Simulation summary

Q: What does DFT (PBEsol) give for Y2Ga4AlBN8 (space group Amm2)?
A: The electron band mass is 0.24 m0.

Q: What does DFT (PBEsol) give for Cu4InGaAl2S8 (space group Amm2)?
A: The electron band mass is 0.16 m0.

Task: estimate the rev-vdW-DF2 result for trigonal Mo2W2S7Te (space group P3m1).
Answer: electron band mass 0.46 m0

Q: What does MVS give for tetragonal SnCl2F (space group I4/mmm) (pressure: 4 GPa)?
A: The electron band mass is 0.28 m0.

Task: estimate the r2SCAN meta-GGA result for monoclinic Sc2AlN3 (space group Cm).
Answer: electron band mass 0.59 m0

Q: What does r2SCAN+rVV10 give for R-Nb2O5 (space group C2/m)?
A: The electron band mass is 0.65 m0.
Experimentally, Nb2O5 (α) has an electron mass of 4 m_e (oxygen-deficient, n-type, Seebeck effect).

Q: What does r2SCAN meta-GGA give for Ga2Hf2O7 (space group C2/m)?
A: The electron band mass is 0.43 m0.

Task: estimate the r2SCAN+D3(BJ) result for monoclinic C10H4Br2N4S4 (space group P21/c).
Answer: electron band mass 1.74 m0

Task: estimate the r2SCAN meta-GGA result for orthorhombic TiSSe (space group I212121) (+1% uniaxial deformation along [010]).
Answer: electron band mass 1.23 m0

Q: What does DFT-LDA give for WOBr4 (space group I4) (-0.75% biaxial strain in the (001) plane) (remark: doubtful)?
A: The electron band mass is 0.57 m0.

Task: estimate the WC result for orthorhombic Li2HgGeS2Se2 (space group Fmm2) (+2% (001) biaxial strain, out-of-plane dimension fixed).
Answer: electron band mass 0.16 m0

Task: estimate the BLYP result for trigonal GaSiO3 (space group P-31m) (strained +1.5% in shear between [1-100] and [0001]).
Answer: electron band mass 0.35 m0